Simulation summary

At the MACE-MPA-0 (machine-learned potential) level, AgAl2Te3I (Cm) shows a shear modulus (Hill average) of 11.13 GPa, a Young's modulus (Hill average) of 28.68 GPa, a Poisson's ratio (Hill average) of 0.288, a longitudinal speed of sound in a polycrystal of 2.859 km/s, a transverse speed of sound in a polycrystal of 1.559 km/s and an elastic Debye temperature of 158.6 K.
According to DFT (PBEsol), CaMg3Sb2N6 (P1) has a shear modulus (Hill average) of 49.71 GPa, a Young's modulus (Hill average) of 129.8 GPa, a Poisson's ratio (Hill average) of 0.306, a longitudinal speed of sound in a polycrystal of 6.462 km/s and a transverse speed of sound in a polycrystal of 3.416 km/s.
At the PET-OMat-S+D3(BJ) (machine-learned potential) level, As4Te3SeCl4 (P1) shows a shear modulus (Hill average) of 11.97 GPa, a Young's modulus (Hill average) of 30.66 GPa, a highest zone-centre vibration of the computed cell of 248.2 cm⁻¹ and a Poisson's ratio (Hill average) of 0.281.
According to MACE-MPA-0 (machine-learned potential), TbRu2B2 (I4/mmm) has a shear modulus (Hill average) of 50.82 GPa, a Young's modulus (Hill average) of 126.5 GPa, an elastic constant C11 of 210.8 GPa, an elastic constant C12 of 24.58 GPa, an elastic constant C13 of 28.78 GPa and an elastic constant C33 of 162.3 GPa.
According to PET-OMat-S (machine-learned potential), Nb8Cu (I4/mmm) has a shear modulus (Hill average) of 37.22 GPa, a Young's modulus (Hill average) of 104.0 GPa, an elastic constant C11 of 227.7 GPa, an elastic constant C12 of 144.3 GPa, an elastic constant C13 of 136.7 GPa and an elastic constant C33 of 237.3 GPa.
According to Stillinger-Weber (force field), Cd2HgZnSe4 (Amm2) has a shear modulus (Hill average) of 27.92 GPa, a Young's modulus (Hill average) of 72.01 GPa, a Poisson's ratio (Hill average) of 0.290, a longitudinal speed of sound in a polycrystal of 3.862 km/s, a transverse speed of sound in a polycrystal of 2.102 km/s and an elastic Debye temperature of 234.1 K.
According to PET-OMat-S (machine-learned potential), FeTaO4 (F222) has a shear modulus (Hill average) of 49.35 GPa, a Young's modulus (Hill average) of 134.8 GPa, a highest zone-centre vibration of the computed cell of 889.4 cm⁻¹, a Poisson's ratio (Hill average) of 0.365, a longitudinal speed of sound in a polycrystal of 5.985 km/s and a transverse speed of sound in a polycrystal of 2.755 km/s.
According to PET-MAD-S 1.6 (machine-learned potential), In6AlP7 (I-4m2) has a shear modulus (Hill average) of 32.15 GPa, a Young's modulus (Hill average) of 83.07 GPa, an elastic constant C11 of 116.8 GPa, an elastic constant C12 of 29.54 GPa, an elastic constant C13 of 52.97 GPa and an elastic constant C33 of 94.14 GPa.
According to PET-MAD-S 1.6 (machine-learned potential), BaTaNbF6 (P312) has a shear modulus (Hill average) of 28.62 GPa, a Young's modulus (Hill average) of 75.79 GPa, a highest zone-centre vibration of the computed cell of 507.8 cm⁻¹, an energy of mixing from BaTa2F6 and BaNb2F6 in the P-31m structure of -0.202 meV/atom, a Poisson's ratio (Hill average) of 0.324 and a longitudinal speed of sound in a polycrystal of 4.135 km/s.
According to PET-MAD-S 1.6 (machine-learned potential), KNaCdSnS4 (I-4) has a shear modulus (Hill average) of 11.64 GPa, a Young's modulus (Hill average) of 30.67 GPa, an elastic constant C11 of 67.68 GPa, an elastic constant C12 of 28.48 GPa, an elastic constant C13 of 21.40 GPa and an elastic constant C33 of 22.46 GPa.
According to EAM (force field), WPd2Ag (P4/mmm) has a shear modulus (Hill average) of 32.99 GPa, a Young's modulus (Hill average) of 91.09 GPa, an elastic constant C11 of 204.4 GPa, an elastic constant C12 of 74.34 GPa, an elastic constant C13 of 109.3 GPa and an elastic constant C33 of 153.1 GPa.
At the PET-OMat-S (machine-learned potential) level, HfWNb2C4 (Pmmm) shows a shear modulus (Hill average) of 159.4 GPa, a Young's modulus (Hill average) of 402.7 GPa, a Poisson's ratio (Hill average) of 0.263, a longitudinal speed of sound in a polycrystal of 6.764 km/s, a transverse speed of sound in a polycrystal of 3.836 km/s and an elastic Debye temperature of 563.9 K.
At the PET-OMAD-S (machine-learned potential) level, In3GaN2SbP (Cm) shows a shear modulus (Hill average) of 29.46 GPa, a Young's modulus (Hill average) of 78.70 GPa, a Poisson's ratio (Hill average) of 0.336, a Vickers hardness (empirical estimate) of 4.448 GPa, a longitudinal speed of sound in a polycrystal of 4.454 km/s and a transverse speed of sound in a polycrystal of 2.214 km/s.
At the DFT-LDA level, CuAu-type CuInS2 shows a shear modulus (Hill average) of 28.98 GPa, a Young's modulus (Hill average) of 77.73 GPa, an elastic constant C11 of 131.3 GPa, an elastic constant C12 of 44.59 GPa and an elastic constant C13 of 69.21 GPa.
At the DFT (PBEsol) level, Ba4SrAu2S7O (Cm) shows a shear modulus (Hill average) of 13.45 GPa, a Young's modulus (Hill average) of 36.51 GPa, a highest zone-centre vibration of the computed cell of 471.6 cm⁻¹, an energy of mixing from Ba4SrAu2O8 and Ba4SrAu2S8 in the I4/mmm structure of 30.58 meV/atom, a Poisson's ratio (Hill average) of 0.357 and a longitudinal speed of sound in a polycrystal of 3.305 km/s.
According to SevenNet-l3i5+D3(BJ) (machine-learned potential), CaPtAs2O8 (C2/m) has a shear modulus (Hill average) of 36.17 GPa, a Young's modulus (Hill average) of 92.06 GPa, a Poisson's ratio (Hill average) of 0.273, a longitudinal speed of sound in a polycrystal of 4.638 km/s, a transverse speed of sound in a polycrystal of 2.593 km/s and an elastic Debye temperature of 363.6 K.